Computed values

monoclinic Ga3B2As5 in Cm, neutral B-on-As antisite defect (B_As) (site 4 of 5), 30-atom cell, from the pure elements; SevenNet-0 (machine-learned potential); formation energy: 2.63 eV
Pb2Pd3As in R-3m, neutral Pb-on-Pd antisite, 24-atom cell, from the pure elements; MACE-MPA-0 (machine-learned potential); formation energy: 1.27 eV
NaCuO2 in Cmcm, neutral Na interstitial, 32-atom cell, from the pure elements; MS2 (remark: doubtful: it includes the strain energy of another functional's geometry); formation energy: -1.21 eV
trigonal InGa3N4 in P3m1, neutral N vacancy (V_N) (site 3 of 4), 32-atom cell, from the pure elements; DFT (PBEsol); formation energy: 2.93 eV
monoclinic TaSi3C2Ge2 in Pm, neutral interstitial Cu atom (Cu_i), 32-atom cell, from the pure elements; DFT (PBE); formation energy: 0.11 eV
orthorhombic GeSi3C3Sn in Pmm2, neutral C vacancy (V_C) (3-fold site), 32-atom cell, from the pure elements; PET-MAD-S 1.6 (machine-learned potential); formation energy: 2.15 eV
Ru3RhAl4 in Im-3m, neutral Ru vacancy, 32-atom cell, from the pure elements; PET-OMAD-S (machine-learned potential); formation energy: 1.51 eV
cubic BaZrO3 in Pm-3m, neutral Ba interstitial, 40-atom cell, from the pure elements; DFT (PBEsol) (remark: doubtful); formation energy: 8.62 eV
orthorhombic Sn2GeSi3N8 in Imm2, neutral interstitial F atom (F_i), 28-atom cell, from the pure elements; SevenNet-l3i5 (machine-learned potential); formation energy: -1.19 eV
monoclinic GeSi2N4 in Cc, neutral Ge-on-Si antisite defect (Ge_Si) (site 1 of 2), 28-atom cell, from the pure elements; DFT-LDA (remark: doubtful: it includes the strain energy of another functional's geometry); formation energy: 2.39 eV
hexagonal W3MoTe8 in P-6m2, neutral Te vacancy (V_Te) (site 3 of 4), 36-atom cell, from the pure elements; PET-OMat-S (machine-learned potential) (remark: doubtful: it includes the strain energy of another functional's geometry); formation energy: 2.68 eV
tetragonal ZrCuSiAs in P4/nmm, neutral Cu-on-Si antisite defect (Cu_Si), 32-atom cell, from the pure elements; DFT (PBEsol); formation energy: 1.00 eV